Computed values

Within GGA-PBE, a (11-20)-oriented wurtzite indium antimonide surface [#186] (4.7 Å film) is found to have an EA of 3.59 eV. In the lab, InSb (zincblende, F-43m) shows an electron affinity of 4.59 eV (298 K).

Within LDA, a nanosheet of β-lead(II) oxide (1 layer) is found to have an EA of 2.46 eV.

A nanosheet of orthorhombic ordered W0.5Mo0.5O3 [#31] (2 layers) was studied in r²SCAN, where its EA equals 6.95 eV.

Within HSEsol, a (11-20)-oriented trigonal GeSi2 surface [#156] (3.9 Å film, hydrogen-capped) is found to have an EA of 2.66 eV.